Calculated properties

compound & symmetry & system & functional & remark & result \\
\hline
α-cristobalite SiO2(101) with 4.9 single silanols per nm² & - & band of the O-H stretch of hydrogen-bonded OH bonded to Hf and Si (one mode per cell) at the reacting site after the step O-Hf(C5H5)(OH)2* + H2O → O-Hf(OH)3* + CpH (earlier: HfCp(NMe2)3 binds at O-H and loses NMe2 as HNMe2, then H2O replaces the grafted group's NMe2 with OH, releasing HNMe2 (twice)), 1.6 nm² cell & r2SCAN+rVV10 & such values missed their lab check in r2SCAN+rVV10; the product may have lower forms & harmonic wavenumber 3444 cm-1; harmonic wavenumber with D in place of H 2508 cm-1 \\
amorphous HfO2 with a surface OH density of 6.7 nm⁻² & - & band of the O-H stretch of OH bonded to Hf and Mo (one mode per cell) at the reacting site after the step O-H* + MoO2Cl2 → O-MoO2Cl* + HCl, in-plane cell area of 1.2 nm² & r2SCAN+rVV10 & such values missed their lab check in r2SCAN+rVV10; one small patch, and a learned potential made the glass; the product may have lower forms & harmonic wavenumber 3718 cm-1; anharmonic wavenumber (Morse estimate) 3525 cm-1; harmonic wavenumber with D in place of H 2706 cm-1 \\
AlN(10-10), with one OH on each top Al and one H on each top N & - & band of the bend of NH bonded to three Al (mixed with the Mo-O stretch of O bonded to Mo; the highest in wavenumber of 3 such; one mode per cell) at the reacting site after the step O-H* + MoO2Cl2 → O-MoO2Cl* + HCl, 0.9 nm² cell & DFT-PBEsol & the product may have lower forms & harmonic wavenumber 970 cm-1 \\
(0001) surface of β-Si3N4 bearing 6.0 NH2 and 6.0 NH per square nanometer & - & band of the wag of NH2 bonded to Si (mixed with the bend of NH bonded to two Si; one mode per cell) at the reacting site after the step Ru(dmbd)(CO)3 → Ru(dmbd)(CO)2* + CO (dmbd = 2,3-dimethylbutadiene), in-plane cell area of 1.5 nm² & DFT-PBEsol & such values missed their lab check in r2SCAN+rVV10; the product may have lower forms; less sure, as it couples to atoms that were held & harmonic wavenumber 705 cm-1 \\
(2×2)-O/Ru(0001), 0.25 ML in hcp hollow sites & - & band of the Ru-O stretch of O bonded to Mo and Ru (one mode per cell) at the reacting site after the step MoO2Cl2 → MoO2Cl* + Cl*, in-plane cell area of 1.0 nm² & DFT-PBEsol & such values missed their lab check in r2SCAN+rVV10; the product may have lower forms & harmonic wavenumber 373 cm-1 \\
bare Ir(111) surface & - & band of the C-H stretch of CH3 bonded to O (the 3rd highest in wavenumber of 3 such; one mode per cell) at the reacting site before the step OMe* + H* → MeOH (earlier: MeOH dissociates at a bond to H), in-plane cell area of 1.0 nm² & DFT-PBEsol & such values missed their lab check in r2SCAN+rVV10 & harmonic wavenumber 2432 cm-1 \\
amorphous InGaZnO4 with a surface OH density of 6.9 nm⁻² & - & band of the bend of OH bonded to two Zn (mixed with the bend of OH bonded to Ga and In; the lower in wavenumber of 2 such; one mode per cell) at the reacting site before the step O-SiH2(NEt2)* + H2O → O-SiH2(OH)* + HNEt2 (earlier: SiH2(NEt2)2 binds at O-H and loses NEt2 as HNEt2), in-plane cell area of 1.2 nm² & DFT-PBEsol & such values missed their lab check in r2SCAN+rVV10; one small patch, and a learned potential made the glass & harmonic wavenumber 732 cm-1 \\
alpha-Al2O3 & R-3c & Y on Al's site next to interstitial O, charge 0, C1 symmetry, local vibrational mode: the highest of 2, mainly a stretch of O-O & HSE06 at r2SCAN's lattice & its lab check passed, but had no case like this & harmonic wavenumber 1193 cm-1 \\
2×1-reconstructed (100) face of silicon with one hydrogen atom chemisorbed on every dimer atom & - & band of the skeletal bend at Si bonded to B and three Si (mixed with the torsion of BH2 bonded to B; motion of the slab's own bonds; one mode per cell) at the reacting site after the step Si-H* + B2H6 → Si-B2H5* + H2, in-plane cell area of 1.2 nm² & rev-vdW-DF2 & the product may have lower forms & harmonic wavenumber 449 cm-1 \\
GaN & - & nearest-neighbor F_{i}–Be_{Ga} pair, charge 0, C1 symmetry, local vibrational mode: the 3rd highest of 5, in a phonon gap & DFT (r2SCAN) & its lab check passed, but had no case like this & harmonic wavenumber 475 cm-1 \\